Simulation summary

Q: What does rVV10 give for Fe2As2N3Br3 [P1] (remark: doubtful)?
A: The directional harmonic mean hole mass ⟨1/m<sub>h</sub>*⟩⁻¹ is 1.017 m_0.

Task: estimate the DFT-r2SCAN result for α-nickel(II) molybdate (+2.4% biaxial strain in the (100) plane) (remark: doubtful).
Answer: directional harmonic mean hole mass ⟨1/m<sub>h</sub>*⟩⁻¹ 4.247 m_0